{"formula": "4H-SiC", "case": "Ta at the C position, 4H phase, Ta displaced from the quasi-cubic C site into an interstitial-vacancy-like geometry, +3 charge state, without phonon-electron scattering, isotropic average", "xc": "r2SCAN + T-matrix and Boltzmann transport", "remark": "this method missed its lab check on dopants that give free carriers; the defect's scattering is probably a little low", "lattice contribution to the thermal conductivity at room temperature with 1 × 10¹⁷ defects per cm³ [W/mK]": 420, "lattice thermal conductivity at room temperature for a defect concentration of 1 × 10¹⁸ cm⁻³ [W/mK]": 372, "lattice thermal conductivity κl (300 K, 1e19 defects/cm³) [W/mK]": 241, "kph (300 K, defect conc. 1e20 cm⁻³) [W/mK]": 93.6}
{"formula": "P at the Ir(111)/bilayer graphene coincidence interface", "case": "one solute per 0.83 nm² of interface, 13:16 surface-cell match, rotation angle 13.9°, graphene under -0.5% and -0.5% in-plane strain", "xc": "r2SCAN+rVV10", "remark": "not checked against measurements; an idealized interface, with no sites tried inside the graphene", "segregation energy at the preferred site with respect to the substitutional position in bulk Ir (negative = exothermic) [eV]": -2.35}
{"formula": "hydroxylated hexagonal La2O3(0001) surface at a coverage of 10.0 OH nm⁻²", "case": "Al atom (in C2H6AlO; bonded to O and C, and to 2 O of the surface) of the adsorbed product of the step O-AlEt2* + H2O → O-AlEt(OH)* + C2H6 (earlier: AlEt3 monomer binds at O-H and loses Et as C2H6), surface concentration Γ = 0.83 nm⁻²", "xc": "r2SCAN ΔSCF on r2SCAN+rVV10 geometries", "remark": "its lab check passed, but had no case like this; one of several forms of this termination; the surface is metastable, as it has a lower form; its calibration, in a metal, may not carry over; the product may have lower forms; a little less sure, as it converged slowly", "Al 2p3/2 BE (vs. E_vac of the adsorbate-free surface, one-point calibration to experiment) [eV]": 76.93}
{"formula": "α-cristobalite SiO2(101) with 4.9 F per nm²", "case": "N atom (bonded to 2 C and Sn; one of 3 alike) of intact adsorbed Sn(NMe2)4, coverage 0.61 per nm²", "xc": "HSE06 ΔSCF on r2SCAN+rVV10 geometries", "remark": "its lab check passed, but had no case like this", "N 1s BE (vs. E_vac of the adsorbate-free surface, one-point calibration to experiment) [eV]": 404.27}
{"formula": "Al(CH3)Cl(ads) → Al(CH3)(ads) + Cl(ads) on the Rh(100) surface", "xc": "harmonic transition-state theory on rev-vdW-DF2", "remark": "this method missed its lab check on barriers; the path may rise further; only an estimate, as no saddle converged", "log10 of the rate constant of the forward reaction in s⁻¹ at 200 °C": 8.3, "log10 of the rate constant of the forward reaction in s⁻¹ at 300 °C": 9.0, "log10 of the rate constant of the forward reaction in s⁻¹ at 400 °C": 9.5, "log10 of the site-normalized backward rate constant in s⁻¹ at unit coverages, 300 °C": 3.7}
{"formula": "gaseous NiCp(OH)", "case": "name: (cyclopentadienyl)(hydroxo)nickel", "xc": "binary-encounter-Bethe (BEB) theory on G0W0 levels//ωB97X-D3(BJ)", "remark": "not checked against measurements", "maximum total EI cross section [Å²]": 16.9, "electron energy at the peak of the ionisation cross section [eV]": 87}
{"formula": "bulk AlP (F-43m) in which 3.12% of the phosphorus sites are occupied by oxygen (impurity density 7.6×10²⁰ cm⁻³)", "case": "periodic impurity array (q = 0), undoped r2SCAN latt. params., site sym. 3m, w/o SOC", "xc": "HSE06 on r2SCAN geometries", "remark": "not checked against measurements", "dopant-induced VB edge shift (host-core reference) [eV]": -0.027, "spectral weight PKm(k) of the valence band edge state [%]": 91, "O character at the top of the valence band [%]": 0.5, "spin splitting at the top of the valence band (E_minority − E_majority) [eV]": 0.010, "doping-induced conduction band edge shift (aligned at the host cores) [eV]": 0.030, "CBM spectral weight [%]": 86}
{"formula": "gaseous Co(EtCp)2", "case": "name: bis(ethylcyclopentadienyl)cobalt", "xc": "G0W0@ωB97X-D3(BJ)//ωB97X-D3(BJ)", "remark": "not checked against measurements", "EB of occupied level 13 (numbered from the HOMO, degenerate levels grouped) [eV]": 10.2, "EB of occupied level 14 (numbered from the HOMO, degenerate levels grouped) [eV]": 12.0, "EB of occupied level 15 (numbered from the HOMO, degenerate levels grouped) [eV]": 12.1, "EB of occupied level 16 (numbered from the HOMO, degenerate levels grouped) [eV]": 12.5, "EB of occupied level 17 (numbered from the HOMO, degenerate levels grouped) [eV]": 12.9, "EB of occupied level 18 (numbered from the HOMO, degenerate levels grouped) [eV]": 13.0}
{"formula": "the reaction Mo(N(CH3)2)4(g) + 2 SiH4(g) → MoSi2(s) + 4 HN(CH3)2(g) + 2 H2(g)", "xc": "CCSD(T) with measured sublimation enthalpies and rev-vdW-DF2's formation energy of the solid", "heat of reaction at 298 K (ΔH) [eV]": -4.09}
{"formula": "MgCp2 adsorbed on bare θ-TaN(0001), ending in Ta", "case": "molecularly adsorbed at 1.12 per nm²", "xc": "r2SCAN+rVV10", "remark": "partly dissociated, with a bond stretched by over 18%; the surface is metastable, as it has a lower form; at best metastable, as a reacted form is lower in r2SCAN+rVV10", "closest bonding distance of adsorbate C to surface Ta [angstrom]": 2.08, "maximum change in Mg–C bond length upon adsorption [angstrom]": 2.463, "largest Δr(C–C) upon adsorption [angstrom]": 0.151, "maximum change in C–H bond length upon adsorption [angstrom]": 0.090}
{"formula": "bulk InSb (F-43m) in which 3.12% of the indium sites are occupied by tin (impurity density 4.5×10²⁰ cm⁻³)", "case": "neutral dopants in a periodic supercell, lattice constants fixed at the undoped r2SCAN+rVV10 values, without SOC", "xc": "LAK on r2SCAN geometries", "remark": "not checked against measurements", "ratio of doped to pristine band group velocity at the Fermi level, with supercell folding corrected for": 1.07, "unfolded spectral weight at the Fermi level [%]": 95, "Sn contribution to the band at the Fermi level [%]": 8.6, "contribution of the replaced host atom to the band at the Fermi surface before doping [%]": 1.6}
{"formula": "amorphous In-Ga-Zn oxide (In:Ga:Zn = 1:3:6)", "case": "Zn atom (bonded to 3 O; to 4 O without the defect; 2.23 Å from the defect) at an O vacancy (charge +2; the missing O was bonded to 1 Ga and 3 Zn; nearest metals Zn at 2.2 Å, Ga at 2.3 Å, Zn at 2.5 Å, Zn at 2.6 Å and Ga at 3.1 Å)", "xc": "LAK on r2SCAN geometries", "remark": "such values missed their lab check; a learned potential made the glass; includes a lasting rearrangement of the glass", "⁶⁷Zn quadrupole coupling constant (C_Q) [MHz]": 49.4}
{"formula": "amorphous indium gallium oxide with an atomic In:Ga ratio of 2:1", "case": "O atom (neighbours Ga at 1.92 Å (which has 3 O), In at 2.19 Å (6 O), In at 2.21 Å (5 O), In at 2.42 Å (6 O); 2.7 Å from the defect) at an O vacancy (charge 0; the missing O was bonded to 2 In and 2 Ga; nearest metals Ga at 1.6 Å, Ga at 1.7 Å, In at 2.6 Å, In at 2.8 Å and Ga at 3.4 Å), broadening = 1 eV, energy calibrated to expt. ZnO peak", "xc": "r2SCAN with a full core hole", "remark": "not checked against measurements; a learned potential made the glass; includes a lasting rearrangement of the glass", "maximum cross-section σ_max of the 1st of 4 O K-edge absorption peaks [Mb]": 1.09, "σ_peak (O K-edge, 2nd of 4 peaks) [Mb]": 0.59, "O K-edge absorption cross section at the 3rd of 4 peaks [Mb]": 0.54, "O K-edge NEXAFS peak height (absolute cross section, 4th of 4 peaks) [Mb]": 0.38}
{"formula": "ML SiS (structure type: SnS)", "case": "polar initial guess, then relaxed", "xc": "r2SCAN+rVV10", "remark": "not checked against measurements; another form is lower than the polar one", "vacuum-aligned VBM at Γ (upper-side vacuum) [eV]": -5.513, "energy of the conduction band bottom at 0.83 of the Γ-to-Y line with the top-side vacuum level set to zero [eV]": -3.916}
{"formula": "Sc/P-codoped Hf0.5Zr0.5O2 in the antipolar Pbca phase, 6.25 cation% Sc and 6.25 cation% P", "case": "fully relaxed, single Hf14Zr14Sc2P2O64 SQS", "xc": "GGA-PBEsol", "remark": "not checked against measurements", "E − E_Pca2_1 [meV per formula unit]": 18.2}
{"formula": "amorphous phase of In-Ga-Zn-O with 1:1:4 cation stoichiometry", "case": "O atom (neighbours Ga at 1.93 Å (which has 5 O), Zn at 2.02 Å (5 O), Ga at 2.05 Å (5 O), In at 2.20 Å (5 O); 2.44 Å from the defect) at interstitial H (charge -1; as H on metal; nearest metals Zn at 1.8 Å, Ga at 1.8 Å, Zn at 2.2 Å, Zn at 2.5 Å and Zn at 2.7 Å)", "xc": "LAK on r2SCAN geometries", "remark": "such values missed their lab check; a learned potential made the glass; usually not the lowest form at this charge", "¹⁷O QCC (C_Q) [MHz]": 2.80, "asymmetry parameter η of the electric field gradient tensor": 0.35}